{"compound": "the gas-phase reaction ZnH(NiPr2) → Zn + HNiPr2", "method": "PBE0-D3(BJ)", "remark": "not checked against measurements", "reaction enthalpy at 298 K [kJ mol⁻¹]": 3.0, "reaction entropy change at 298 K, 1 bar [J/(mol K)]": 118}
{"compound": "gas-phase reaction CH3C(CH2)CCH → CH2CCCH + CH3", "method": "CCSD(T)//PBE0-D3(BJ)", "reaction enthalpy at 298 K [kJ mol⁻¹]": 384.5}